DFT results

## dissociation of adsorbed cyclo[CCH2CH2CHCHCH2CH2CH] into cyclo[CCCH2CH2CHCHCH2CH2]* and H* on Ru(0001)
harmonic transition-state theory on r2SCAN+rVV10//rev-vdW-DF2 results
remark: the same calculation in rev-vdW-DF2 missed its lab check on barriers
base-10 logarithm of the forward reaction rate constant in s⁻¹ at 200 °C: 13.0
base-10 logarithm of the forward reaction rate constant in s⁻¹ at 300 °C: 13.1
base-10 logarithm of the forward reaction rate constant in s⁻¹ at 400 °C: 13.1
log10 of the reverse rate constant in s⁻¹ at 300 °C, per site at unit coverages: 7.1